Computed values

At the r²SCAN+SOC level, Cu<sub>6</sub>ZrHf (space group Pmm2) shows a density of electronic states g(E) within roughly 0.4 eV on either side of the Fermi level of 0.464 states/eV per atom.

According to DFT (r2SCAN), a Nb<sub>Cu</sub> center in theta-CuAl<sub>2</sub> (space group I4/mcm) (Nb doping level: 12.5%) has a density of electronic states g(E) within roughly 0.4 eV on either side of the Fermi level of 0.363 states/eV per atom.

At the hybrid DFT (HSE06) level, a v<sub>N</sub><sup>0</sup> center (site 1 of 3) in Ti<sub>8</sub>C<sub>3</sub>N<sub>5</sub> (space group P-1) (supercell of 32 atoms) shows a density of electronic states g(E) within roughly 0.4 eV on either side of the Fermi level of 0.265 states/eV per atom.

According to optB88-vdW, a Si<sub>Sb</sub> center (3-fold site) in BaSb<sub>3</sub> (space group C2/m) (substituted fraction x = 1/24) has a density of electronic states g(E) within roughly 0.4 eV on either side of the Fermi level of 0.175 states/eV per atom.

At the DFT (PBEsol) level, a Sr<sub>i</sub><sup>0</sup> center in Pt<sub>3</sub>IrSr<sub>2</sub>Ge<sub>4</sub> (space group P-4m2) (supercell of 30 atoms) shows a density of electronic states g(E) within roughly 0.4 eV on either side of the Fermi level of 0.410 states/eV per atom.

According to hybrid DFT (HSE06), Na substituting for Ba in trigonal BaSi2 (space group P-3m1) (5.56% Na) has a density of electronic states g(E) within roughly 0.4 eV on either side of the Fermi level of 0.208 states/eV per atom.

According to DFT (PBEsol), a v<sub>N</sub><sup>0</sup> center in Nb<sub>3</sub>N<sub>2</sub> (space group R-3c) (supercell of 40 atoms) has a density of electronic states g(E) within roughly 0.4 eV on either side of the Fermi level of 0.448 states/eV per atom.

According to DFT (PBEsol), Au<sub>2</sub>IrSc (space group P4/mmm) has a density of electronic states g(E) within roughly 0.4 eV on either side of the Fermi level of 0.188 states/eV per atom.

According to r²SCAN+rVV10, gamma-titanium aluminide (space group P4/mmm) has a density of electronic states g(E) within roughly 0.4 eV on either side of the Fermi level of 0.820 states/eV per atom.

According to HISS, Ga<sub>3</sub>Au<sub>4</sub>Sb<sub>3</sub> (space group P3m1) has a density of electronic states g(E) within roughly 0.4 eV on either side of the Fermi level of 0.277 states/eV per atom.

At the MGGAC level, a Ca<sub>Na</sub> center in elpasolite YbNaCs<sub>2</sub>Cl<sub>6</sub> (substituted fraction x = 1/4) shows a density of electronic states g(E) within roughly 0.4 eV on either side of the Fermi level of 0.459 states/eV per atom.

According to DFT (PBEsol), Pb<sub>3</sub>Fe<sub>2</sub>TaO<sub>9</sub> (space group P-3m1) has a density of electronic states g(E) within roughly 0.4 eV on either side of the Fermi level of 0.254 states/eV per atom, a DOS spin polarization near E<sub>F</sub> of -50.15 % and a maximum local spin moment of 2.858 μB.

At the DFT-LDA level, Sc<sub>12</sub>Te<sub>11</sub>BrS<sub>12</sub> (space group Imm2) shows a density of electronic states g(E) within roughly 0.4 eV on either side of the Fermi level of 0.334 states/eV per atom.

According to MGGAC, Cr substituting for W in TiV4W (space group F-43m) (1 in 4) has a density of electronic states g(E) within roughly 0.4 eV on either side of the Fermi level of 1.450 states/eV per atom.

According to rev-vdW-DF2, a v<sub>Pd</sub><sup>0</sup> center (site 2 of 4) in Pd<sub>3</sub>Sr<sub>2</sub>AsP<sub>2</sub> (space group Immm) (supercell of 32 atoms) has a density of electronic states g(E) within roughly 0.4 eV on either side of the Fermi level of 0.361 states/eV per atom.

At the r²SCAN+rVV10+SOC level, a Cu<sub>Rh</sub><sup>0</sup> center in Al<sub>8</sub>CuRh<sub>2</sub> (space group C2/m) (supercell of 33 atoms) shows a density of electronic states g(E) within roughly 0.4 eV on either side of the Fermi level of 0.253 states/eV per atom.

At the hybrid DFT (HSE06) level, Mn<sub>8</sub>Ge (space group I4/mmm) shows a density of electronic states g(E) within roughly 0.4 eV on either side of the Fermi level of 0.556 states/eV per atom.

At the DFT (PBEsol) level, Ga<sub>3</sub>Fe<sub>7</sub> (space group P-1) shows a density of electronic states g(E) within roughly 0.4 eV on either side of the Fermi level of 0.735 states/eV per atom, a DOS spin polarization near E<sub>F</sub> of -36.39 % and a maximum local spin moment of 2.327 μB.

At the HSE12 level, a v<sub>Al</sub><sup>0</sup> center (next to 6 Al and 6 Ti) in Al<sub>2</sub>TaTi<sub>3</sub>N<sub>2</sub> (space group P3m1) (supercell of 32 atoms) shows a density of electronic states g(E) within roughly 0.4 eV on either side of the Fermi level of 0.337 states/eV per atom.

According to DFT (r2SCAN), a v<sub>Pd</sub><sup>0</sup> center (site 1 of 4) in Pd<sub>9</sub>Ti<sub>2</sub>Mg (space group P4/mmm) (supercell of 48 atoms) has a density of electronic states g(E) within roughly 0.4 eV on either side of the Fermi level of 0.536 states/eV per atom.

According to rVV10, Br substituting for S in 1T-TiS2 (space group P-3m1) (5.56% Br) has a density of electronic states g(E) within roughly 0.4 eV on either side of the Fermi level of 0.443 states/eV per atom.

At the BLYP level, an Au<sub>Ni</sub> center (14-fold site) in dinickel germanide (space group P6<sub>3</sub>/mmc) (substituted fraction x = 1/24) shows a density of electronic states g(E) within roughly 0.4 eV on either side of the Fermi level of 0.554 states/eV per atom.

At the rVV10 level, a Ta<sub>Nb</sub> center in MoWNb<sub>2</sub>Se<sub>8</sub> (space group P-6m2) (substituted fraction x = 1/6) shows a density of electronic states g(E) within roughly 0.4 eV on either side of the Fermi level of 0.434 states/eV per atom.

According to DFT (PBEsol), a Fe<sub>Rh</sub> center in Cu<sub>3</sub>RhMg<sub>4</sub> (space group P4/mmm) (substituted fraction x = 1/4) has a density of electronic states g(E) within roughly 0.4 eV on either side of the Fermi level of 0.439 states/eV per atom, a DOS spin polarization near E<sub>F</sub> of -14.18 %, a total magnetization of the cell of 2.389 μB and a maximum local spin moment of 2.327 μB.